Simulation summary

## HfAl5 (Cmmm)
r2SCAN results
volumetric mass density: 5.20 g/cm³
E_compound − E_competing phases: 76 meV/atom
cohesive energy (E_coh): 4.27 eV per atom
electronic DOS g(E_F): 0.55 per eV per atom

## Li2PtF6 (P-31m)
r2SCAN results
volumetric mass density: 5.77 g/cm³
cohesive energy (E_coh): 3.91 eV per atom
experimental value: Li2PtF6 (Na2SnF6 type, P21/c): density = 5.33 g/cm³ (direct density measurement)